DFT results

a free-standing (001) film of 4 cation layers cut from polar orthorhombic (Pca21) HfO2, polar axis c, with 2 × (O replaced by 2 F) on each face per 26 Å² cell, faces named by its polarization as cut by LDA on r²SCAN+rVV10 geometries (remark: not checked against measurements; the film left that phase as it relaxed, and what it became depends on the search) -> surface excess energy per unit area, averaged over the top and bottom surfaces and referenced to the crystal and free HF and H₂O at 0 K -1.555 J m⁻², relative energy (references: monoclinic P21/c bulk, free HF and free H₂O, 0 K) -587.1 meV per cation, vacuum level step across the film (positive-polarization side minus negative-polarization side) 0.00 eV
free-standing (1̄01) slab of monoclinic (P21/c) Hf₀.₅Zr₀.₅O₂ with 3 cation layers, interleaved Hf and Zr atomic planes, adsorbate-free by PBEsol on r²SCAN+rVV10 geometries (remark: not checked against measurements; the film left that phase as it relaxed, and what it became depends on the search) -> surface excess energy per unit area relative to the parent crystal, averaged over both sides 1.247 J m⁻², excess energy over the monoclinic bulk crystal (space group P21/c) 908.7 meV per cation, unsigned vacuum potential jump ΔV_vac between opposite faces 0.01 eV
substrate-free ZrO₂ film with a thickness of 8 cation layers, cut parallel to the (011) plane of the polar Pca21 crystal, polarization along c, 2 OH⁻ adsorbed on the positive surface and 2 H⁺ on the negative surface per 38 Å² cell by one-shot HSE06 on r²SCAN+rVV10 orbitals and geometries (remark: not checked against measurements; includes the effect of the field from its faces' net charge) -> slab energy in excess of the bulk crystal and free H₂O at 0 K, divided by the total area of both surfaces 0.998 J m⁻², energy with respect to the bulk monoclinic (P21/c) phase and isolated H₂O at 0 K 356.9 meV per cation